formula	case	functional	remark	result
interstitial O near the interface of amorphous HfO2 on amorphous In2O3	2.9 Å into the amorphous In2O3 from interface 2, bonded to 1 Hf + 2 In at charge +1, bonded to 4 In at charge -2, Fermi level at the VBM of amorphous In2O3, against O2 molecules	HISS	one site in one model; the defect moves or rebonds away from this site; a charge may be bound only by the small cell; not checked against measurements	formation energy (charge +1) -1.09 eV
AlH(Me-amd) adsorbed on Al-terminated Ni2Al3(10-11)	Me-amd: N,N'-dimethylacetamidinate	r2SCAN+rVV10//rev-vdW-DF2	the same calculation in rev-vdW-DF2 missed its lab check	formation energy (against Al(s), CH4(g), NH3(g) and H2(g)) 2.15 eV
oxygen vacancy near the a-SiO2/β-Ga2O3(-201) interface	1.7 Å into the β-Ga2O3 from interface 2, at a site bonded to 3 Ga, Fermi level at the VBM of β-Ga2O3, against O2 molecules	r²SCAN	one site in one model; includes a wider rearrangement of the stack; not checked against measurements	formation energy (charge +1) 2.01 eV
CH2CHCC on the (100) surface of rhodium	-	rev-vdW-DF2	this method missed its lab check	formation energy (against CH4(g) and H2(g)) 3.43 eV